r²SCAN+rVV10 run on Fe2RaSe3 (space group #6) finished: formation energy per atom = -1.1 eV per atom
DFT (r2SCAN) run on Cu3Ni4Ti (space group #139) finished: formation energy per atom = -0.1 eV per atom